Q: What does r²SCAN give for NbFeB2 [#62]?
A: The E_f is -0.6 eV/atom.

Q: What does r²SCAN+rVV10 give for C10H7F2MnO2 [P-1]?
A: The principal EFG component Vzz at the Mn site is 6.69 ×10²¹ V/m², the EFG asymmetry (Mn) is 0.11, the absolute value of the nuclear quadrupole coupling constant of manganese is 53.4 MHz and the maximum manganese nuclear quadrupole resonance (NQR) frequency is 16.0 MHz.

Task: estimate the r²SCAN result for LaTaN3 [Cm].
Answer: convex hull distance ΔE_hull 62 meV/atom, E_coh per atom 6.62 eV/atom, ρ 8.82 g/cm³ and ΔHf (incl. SOC) -1.367 eV/atom

Q: What does r²SCAN give for CaCu9Ge4 [#140]?
A: The average volume per atom is 14 Å3/atom.

Task: estimate the r²SCAN result for Mg2PdSn [#123].
Answer: C11 92.2 GPa, C12 59.0 GPa, C13 57.9 GPa, C33 67.1 GPa, C44 20.9 GPa and C66 25.0 GPa

Q: What does r²SCAN give for Sc3SiC3 [Cmcm]?
A: The average imaginary part of the interband relative permittivity (800–2500 nm) is 11.

Task: estimate the HSE result for Fr2RaP2O6 [R-3m].
Answer: calculated min. direct gap 5.80 eV, calculated Eg^SOC 5.36 eV and calculated SOC-corrected minimum direct gap 5.79 eV

Task: estimate the r²SCAN+U result for TiAsO4 [Cm].
Answer: E_f -2.3 eV/atom

Q: What does r²SCAN+U shifted to the HSE06 gap give for CsFeSbF6 [P1]?
A: The static refractive index n(0) is 1.57, the ion-clamped dielectric constant is 2.46, the 589 nm refractive index is 1.59, the double refraction at long wavelengths is 0.062, the refractive-index anisotropy at 589 nm is 0.068 and the Vd is 38.

Task: estimate the r²SCAN+rVV10 result for Na8OI3Br3 [R-3m].
Answer: convex hull distance ΔE_hull 54 meV/atom, E_coh per atom 2.93 eV/atom, ρ 3.11 g/cm³ and ΔHf (incl. SOC) -1.539 eV/atom

Q: What does r²SCAN give for MgPd5In4 [#123]?
A: The imaginary dielectric function ε2 (interband only) at 3 eV is 7.8 and the imaginary dielectric function ε2 (interband only) at 5 eV is 6.2.

Q: What does r²SCAN give for Sc4PdCu3 [#123] (remark: metallic, and in good metals electrons carry most of the heat)?
A: The Pugh ratio (K/G) is 2.39, the longitudinal sound velocity vL is 5.24 km/s, the shear sound velocity is 2.72 km/s, the average speed of sound is 3.04 km/s, the TD is 351 K and the κ_min is 0.89 W m⁻¹ K⁻¹.

Task: estimate the HSE result for AuNpCl6 [#2].
Answer: calculated min. direct gap 1.95 eV

Task: estimate the r²SCAN result for La2MnCu3Ge4 [#115].
Answer: average volume of lanthanum atoms by Bader partitioning 21.7 Å3, average volume of manganese atoms by Bader partitioning 14.2 Å3, average volume of copper atoms by Bader partitioning 15.1 Å3 and average volume of germanium atoms by Bader partitioning 20.7 Å3

Q: What does r²SCAN give for Ca2Pd5Bi [#107]?
A: The N(EF) including spin-orbit coupling is 0.53 per eV per atom.

Task: estimate the r²SCAN result for Ba3BiPd2O9 [#15].
Answer: principal EFG component Vzz at the Bi site 2.59 ×10²¹ V/m², EFG asymmetry (Bi) 0.66, absolute value of the nuclear quadrupole coupling constant of bismuth 26.4 MHz and maximum bismuth nuclear quadrupole resonance (NQR) frequency 4.24 MHz